Simulation summary

[r2SCAN+rVV10] Pb₂HfF₈ (space group C2/m): mass density = 6.78 g cm⁻³, energy above the lowest-energy combination of other phases = 63 meV atom⁻¹, cohesion energy = 5.08 eV atom⁻¹
[the study of a defect (r2SCAN, along one configuration coordinate)] orthorhombic YF₃, Pt_Y center: FWHM of the defect emission band at 300 K = 0.97 eV, Huang–Rhys parameter S of the defect center = 39.5
[HSE06 with spin-orbit coupling where it matters, over all directions] ScInO3 (space group R3c): electron band mass = 0.40 m_0
[r2SCAN+rVV10] MgCd₂ZnSe₄ (space group I4̄2m): bulk modulus = 56 GPa
[r2SCAN+rVV10] ZnAlSbTe (space group Pmn2₁): magnetic moment = 0.00 μB per atom
[r²SCAN] RuSi₁₅N₃₂ (space group R3̄): modulus of rigidity = 334 GPa, modulus of elasticity = 758 GPa
[r²SCAN] Ga₃AlP₄ (space group P4̄3m), (311)-oriented surface: surface energy = 1.19 J/m2
[r²SCAN] Ba3Ag4Sn4 (space group Immm), (411) surface: surface energy = 0.55 J/m2
[r²SCAN] Zr₂SiSb₃ (space group P4̄m2): cell volume per atom = 22.2 Å³/atom
[r²SCAN] Mg₂ZrIr₃ (space group P3̄m1), (101̄2)-oriented surface: vacuum work function = 4.44 eV
[r²SCAN] Co₄₇Ga₁₆Bi (space group Fmm2): bulk modulus = 174 GPa
[r²SCAN] Zr₃BSe₃ (space group P2₁/m), (001)-oriented surface: surface energy = 0.27 J/m2
[r²SCAN] Mg₃Ni₂Ga (space group Fd3̄m), (110)-oriented surface (remark: on the Mg2Ni2Ga side of (110), next to Ni, at a higher saddle than the lowest, with the bond at 1.10 Å): H₂ dissociation TS energy (r2SCAN) = -0.29 eV
[r2SCAN+rVV10] SbAsSe₃ (space group P2₁/c): modulus of rigidity = 13 GPa, modulus of elasticity = 33 GPa
[r2SCAN+rVV10] TiNiSi-type LaPdSn, (210)-oriented surface: surface energy = 1.15 J/m2
[r2SCAN+D4] VS₃ (space group P2₁/m), (101)-oriented surface (remark: may be polar): surface energy = 0.37 J/m2